trimolybdenum silicide (Mo3Si) (space group Pm-3n), cadmium diffusing by the vacancy mechanism, on Mo's site, paired with a vacancy of Mo by RPBE on r2SCAN geometries (remark: not checked against measurements; an upper bound; activation energies built on it missed their lab check) -> E_m along [010] 3.36 eV, E_m (3D), upper bound 3.71 eV, peak energy of the highest impurity–vacancy exchange step, measured from the most strongly bound impurity–vacancy pair 1.95 eV
Mo3Al (space group Pm-3n), Sn migration by the vacancy mechanism, on Mo's site, paired with a vacancy of Mo by optB86b-vdW on r2SCAN geometries (remark: not checked against measurements; an upper bound; activation energies built on it missed their lab check) -> E_m along [010] 3.94 eV, E_m (3D), upper bound 4.17 eV, peak energy of the highest impurity–vacancy exchange step, measured from the most strongly bound impurity–vacancy pair 2.46 eV
diffusion of the pair of substitutional Mg and a vacancy on Si sites along the (211) twin boundary in C11b MoSi2 by RPBE (remark: not checked against measurements) -> activation energy for migration along [1-20] 1.93 eV, activation energy for migration along [21-5] 1.93 eV, lowest activation energy for migration along the boundary minus that in the bulk 1.15 eV
molybdenum phosphide (MoP) (space group P-6m2), palladium diffusing by the vacancy mechanism, on Mo's site, paired with a vacancy of Mo by RPBE on r2SCAN geometries (remark: not checked against measurements; a structure wasn't relaxed in its final electronic state; an upper bound; activation energies built on it missed their lab check) -> in-plane migration barrier, (001) plane 3.74 eV, E_m (3D), upper bound 5.02 eV, peak energy of the highest impurity–vacancy exchange step, measured from the most strongly bound impurity–vacancy pair 0.81 eV
trinickel silicide (Ni3Si) (space group Pm-3m), nickel vacancy diffusion, self-diffusion by optB86b-vdW on r2SCAN geometries (remark: not checked against measurements; an upper bound; activation energies built on it missed their lab check) -> barrier to long-range 3D migration 1.02 eV
titanium disilicide (TiSi2) (space group Cmcm), tin diffusing by the vacancy mechanism, on Si's site, paired with a vacancy of Si, axes a < c < b by PBEsol on r2SCAN geometries (remark: not checked against measurements; activation energies built on it missed their lab check) -> E_m along [100] 0.81 eV, upper-bound migration barrier for diffusion in the (010) plane 0.83 eV, E_m (3D), upper bound 2.36 eV, peak energy of the highest impurity–vacancy exchange step, measured from the most strongly bound impurity–vacancy pair 0.36 eV
zirconium carbide (ZrC) (space group Fm-3m), platinum diffusing by the vacancy mechanism, on Zr's site, paired with a vacancy of Zr by PBEsol on r2SCAN geometries (remark: not checked against measurements; a lower path may be missing; activation energies built on it missed their lab check) -> barrier to long-range 3D migration 6.27 eV, peak energy of the highest impurity–vacancy exchange step, measured from the most strongly bound impurity–vacancy pair 4.72 eV
zirconium (Zr) (space group P6_3/mmc), beryllium diffusing by the vacancy mechanism, on Zr's site, paired with a vacancy of Zr by RPBE on r2SCAN geometries (remark: not checked against measurements) -> in-plane migration barrier, (001) plane 0.90 eV, E_m (3D), upper bound 0.94 eV, peak energy of the highest impurity–vacancy exchange step, measured from the most strongly bound impurity–vacancy pair 0.90 eV, impurity–vacancy binding energy (positive if attractive) 0.00 eV
rhombohedral lanthanum aluminate (space group R-3c), Zn_i diffusion, path: the lowest for long-range travel, charge +2 by r2SCAN (remark: not checked against measurements) -> migration barrier E_m 1.13 eV
zinc-blende gallium arsenide (space group F-43m), vacancy-mediated iron diffusion on the gallium sublattice, path: the lowest for long-range travel, charge -3 by DD-r2SCAN -> migration barrier E_m 2.01 eV